formula & space group & functional & result \\
\hline
Ti2NbAl & Cmcm & r2SCAN meta-GGA & quadrupole coupling size (Nb) 14.7 MHz; highest NQR line (Nb) 2.33 MHz; field gradient Vzz (Al) 0.13 ×10²¹ V/m²; field gradient's asymmetry (Al) 0.99; quadrupole coupling size (Al) 0.470 MHz; highest NQR line (Al) 0.125 MHz \\
VMnRuGa intermetallic & P4mm & r2SCAN meta-GGA & quadrupole coupling size (Mn) 12.6 MHz; highest NQR line (Mn) 3.77 MHz; field gradient Vzz (Ru) -6.77 ×10²¹ V/m²; field gradient's asymmetry (Ru) 0.00; quadrupole coupling size (Ru) 75.3 MHz; highest NQR line (Ru) 22.6 MHz \\
C12H14Cl2N2O2 & C2/c & r²SCAN+rVV10 & quadrupole coupling size (N) 3.27 MHz; highest NQR line (N) 2.80 MHz; field gradient Vzz (Cl) 36.3 ×10²¹ V/m²; field gradient's asymmetry (Cl) 0.02; quadrupole coupling size (Cl) 71.7 MHz; highest NQR line (Cl) 35.9 MHz \\
BaPd2Si4 & I4/mmm & r2SCAN meta-GGA & quadrupole coupling size (Pd) 3.53 MHz; highest NQR line (Pd) 1.06 MHz; field gradient Vzz (Si) 1.03 ×10²¹ V/m²; field gradient's asymmetry (Si) 0.24 \\
MnPdAu2 intermetallic & P4/mmm & r2SCAN meta-GGA & quadrupole coupling size (Pd) 101 MHz; highest NQR line (Pd) 30.3 MHz \\
V4Fe3Ru intermetallic & P4/mmm & r2SCAN meta-GGA & quadrupole coupling size (Ru) 8.71 MHz; highest NQR line (Ru) 2.61 MHz \\
InGa12Al6 & R-3m & r2SCAN meta-GGA & quadrupole coupling size (Al) 2.35 MHz; highest NQR line (Al) 0.638 MHz \\
K5PdO2I & P4/mmm & r²SCAN+rVV10 & quadrupole coupling size (I) 21.8 MHz; highest NQR line (I) 6.53 MHz \\